Calculated properties

Cs₂Hg₅Br₂Cl₁₀ [C2/m] was studied in DFT-r2SCAN, where its density equals 4.92 g/cm³, its energy above competing phases equals 8 meV/atom and its cohesive energy equals 2.11 eV/atom. Within DFT-r2SCAN, Pb2SnTaSe2 [P-6m2] is found to have a density of 9.17 g/cm³, an energy above competing phases of 77 meV/atom, a cohesive energy of 4.09 eV/atom and a states at Fermi level of 0.52 per eV per atom. Within DFT-r2SCAN, TlBaAlF6 [P4/nmm] is found to have a density of 5.65 g/cm³ and a cohesive energy of 5.03 eV/atom. Within r²SCAN+U, BiCoF₈ [Cmmm] is found to have a density of 5.16 g/cm³ and an energy above competing phases of 28 meV/atom. Within r²SCAN+U, CoMnO2 [I-42d] is found to have a density of 4.83 g/cm³ and an energy above competing phases of 14 meV/atom. Within r²SCAN+rVV10, Rb₂CuAuCl₆ [I4/mmm] is found to have a density of 4.18 g/cm³, an energy above competing phases of -3 meV/atom and a cohesive energy of 3.11 eV/atom. Within DFT-r2SCAN, WCr₂Si₆ [I4/mmm] is found to have a density of 6.86 g/cm³, an energy above competing phases of 20 meV/atom, a cohesive energy of 5.03 eV/atom and a states at Fermi level of 0.06 per eV per atom. Within r²SCAN+U, Na₂W₂O₇ [I-4m2] is found to have a density of 5.86 g/cm³ and an energy above competing phases of 44 meV/atom. Measurements on Nb3B4 (Immm) find a density of 7.32 g/cm³ (X-ray). Within DFT-PBE, Nb₃B₄ [Immm] is found to have a density of 7.27 g/cm³, a cohesive energy of 7.36 eV/atom and a states at Fermi level of 0.30 per eV per atom. NbTe₂Cl₆ [C2/m] was studied in r²SCAN+rVV10, where its density equals 3.44 g/cm³, its energy above competing phases equals 12 meV/atom and its cohesive energy equals 3.34 eV/atom. NiZrS2 [P2/m] was studied in r²SCAN+rVV10, where its density equals 5.28 g/cm³, its cohesive energy equals 5.63 eV/atom and its states at Fermi level equals 0.10 per eV per atom. NbI3Br [P21/c] was studied in r²SCAN+rVV10, where its density equals 5.33 g/cm³, its energy above competing phases equals 35 meV/atom and its cohesive energy equals 3.19 eV/atom. Within r²SCAN+rVV10, RbGdTeS [Pmmn] is found to have a density of 4.99 g/cm³, an energy above competing phases of 10 meV/atom and a cohesive energy of 4.55 eV/atom. ZnSc₂O₄ spinel was studied in DFT-r2SCAN, where its density equals 4.38 g/cm³, its energy above competing phases equals 41 meV/atom and its cohesive energy equals 6.17 eV/atom. Within DFT-r2SCAN, CsLi₃Zn₂Se₄ [I-4m2] is found to have a density of 4.29 g/cm³, an energy above competing phases of 12 meV/atom and a cohesive energy of 3.07 eV/atom. Within DFT-r2SCAN, MgAu₂ [Cmmm] is found to have a density of 13.33 g/cm³, an energy above competing phases of 15 meV/atom, a cohesive energy of 3.31 eV/atom and a states at Fermi level of 0.26 per eV per atom. CrVO4-type TiPO₄ [Cmcm] was studied in r²SCAN+U, where its density equals 3.50 g/cm³ and its energy above competing phases equals -45 meV/atom. Within DFT-r2SCAN, Ta₃Mn₈Al₅ [I4/mmm] is found to have a density of 7.96 g/cm³, an energy above competing phases of 18 meV/atom, a cohesive energy of 4.47 eV/atom and a states at Fermi level of 0.45 per eV per atom. Within DFT-r2SCAN, NaCuF4 [P21/c] is found to have a density of 3.72 g/cm³, an energy above competing phases of -12 meV/atom and a cohesive energy of 3.56 eV/atom. Ba₃Sb₂ [Cmcm] was studied in DFT-r2SCAN, where its density equals 4.61 g/cm³, its energy above competing phases equals 69 meV/atom and its cohesive energy equals 3.48 eV/atom. Within DFT-r2SCAN, Hf₆Ti₂P [P-62m] (no spin) is found to have a density of 11.10 g/cm³, a cohesive energy of 5.97 eV/atom and a states at Fermi level of 0.77 per eV per atom. SbTe [P-3m1] was studied in vdW-DF-cx, where its density equals 6.56 g/cm³, its energy above competing phases equals 2 meV/atom and its states at Fermi level equals 0.03 per eV per atom. Within r²SCAN+U, TbMnWO₆ [Pna2₁] is found to have a density of 7.83 g/cm³ and an energy above competing phases of 2 meV/atom. KTaI₆ [F-43m] was studied in DFT-r2SCAN, where its density equals 4.31 g/cm³, its energy above competing phases equals 38 meV/atom and its cohesive energy equals 2.85 eV/atom. Within DFT-PBE, Sr₃(AsO₄)₂ [R-3m] is found to have a density of 4.78 g/cm³ and a cohesive energy of 5.02 eV/atom. CoRhGe2 [P21/m] (no spin) was studied in DFT-r2SCAN, where its density equals 9.08 g/cm³, its cohesive energy equals 4.77 eV/atom and its states at Fermi level equals 0.512 per eV per atom. Within DFT-r2SCAN, RbMoF4 [C2] is found to have a density of 3.30 g/cm³, an energy above competing phases of 75 meV/atom and a cohesive energy of 4.38 eV/atom. Within DFT-r2SCAN, L12 ScPd₃ [Pm-3m] is found to have a density of 9.64 g/cm³, an energy above competing phases of -56 meV/atom, a cohesive energy of 4.95 eV/atom and a states at Fermi level of 0.59 per eV per atom. Hg₃Re₂O₈ [P-1] (no spin) was studied in r²SCAN+rVV10, where its density equals 7.85 g/cm³ and its cohesive energy equals 4.46 eV/atom. Within DFT-r2SCAN, CoF4 [P21/c] is found to have a density of 3.66 g/cm³ and a cohesive energy of 3.46 eV/atom. Sr₂CoO₃Cl [P2₁/m] was studied in r²SCAN+U, where its density equals 4.80 g/cm³ and its energy above competing phases equals -18 meV/atom. Within DFT-r2SCAN, Ti₂FeN [P6₃/mmc] is found to have a density of 5.71 g/cm³, an energy above competing phases of 206 meV/atom, a cohesive energy of 5.63 eV/atom and a states at Fermi level of 0.44 per eV per atom.